DFT results

crystal	space group	functional	remark	ΔHf [eV/atom]	expt.
ordered Mg0.5Zn0.5S0.75Te0.25	#8	r2SCAN+rVV10	-	-1.14	-
NiTi	Pnma	LDA	doubtful: it includes the strain energy of another functional's geometry	-0.42	NiTi (phase not stated): formation enthalpy -67 kJ/mol, or -0.347 eV/atom (298 K)
Ir3Ba2O8	#12	LDA	doubtful: it includes the strain energy of another functional's geometry	-1.82	-
Al3PAsSb	#21	HSE06	-	-0.50	-
Ba3Al2SnO9	P-3m1	LAK	doubtful: it includes the strain energy of another functional's geometry	-2.66	-
IrLi2I6	#162	MACE-MPA-0 (machine-learned potential)	doubtful: it includes the strain energy of another functional's geometry	-0.72	-
BiLa4SbAsTe	#2	PET-OMat-S (machine-learned potential)	-	-1.39	-
WRu3SiGe	I4/mmm	GGA-PBEsol	-	-0.33	-
hexagonal La2O3	#164	GGA-PBEsol	-	-3.46	formation enthalpy -1797 kJ/mol
Ba3CaAg4Se2Te2F4	I4mm	HSE06	-	-2.15	-
AuAgLa2	#31	SCAN	doubtful: it includes the strain energy of another functional's geometry	-0.71	-
La6C2N	C2/m	PET-OMAD-S (machine-learned potential)	-	-0.37	-
Fe3Pt2Pd	P4/mmm	HSE06	doubtful: it includes the strain energy of another functional's geometry	-0.44	-
Ni2LaMgP2	#164	LDA	doubtful: it includes the strain energy of another functional's geometry	-0.96	-
W8Ti	#139	r2SCAN+rVV10	doubtful: it includes the strain energy of another functional's geometry	-0.06	-
PtZrSi2	#63	GGA-PBEsol	-	-0.91	-
Ir3Co5Ru4	#5	r2SCAN+rVV10	doubtful: it includes the strain energy of another functional's geometry	0.18	-
GaB2P2Sb	P3m1	GGA-PBEsol	-	0.05	-
In2CaGe2	#164	GGA-PBEsol	-	-0.30	-
Cu4In4Se7S	Imm2	r²SCAN	-	-0.57	-
Sr6Se2TeS3	#8	PET-OMAD-S (machine-learned potential)	-	-2.06	-
InPt2Ba2	#15	r2SCAN+SOC	doubtful: it includes the strain energy of another functional's geometry	-0.81	-
PbAuNaSe2	#13	rSCAN	doubtful: it includes the strain energy of another functional's geometry	-0.67	-
Cd2Hg4SeS5	P1	MACE-MPA-0+D3(BJ) (machine-learned potential)	-	-0.35	-
Zn2SiO4-V	-	WC	doubtful: it includes the strain energy of another functional's geometry	-2.05	Zn2SiO4 (R-3): formation enthalpy -1636.7 kJ/mol (298 K)
PtCoAl3	P21/m	PET-OMat-S (machine-learned potential)	-	-0.71	-
Y2Ba3O6	#139	GGA-PBEsol	-	-3.06	-
Sn5GeSe12	C2	WC	doubtful: it includes the strain energy of another functional's geometry	-0.20	-
V3B3C	#63	GGA-PBEsol	-	-0.78	-
B3N2P	I-4m2	r2SCAN+D3(BJ)-ATM	-	-0.58	-
Sn2Sc6O	#225	MS-PBEl	doubtful: it includes the strain energy of another functional's geometry	-1.02	-
RuBa3N3	#176	GGA-PBEsol	-	-0.57	-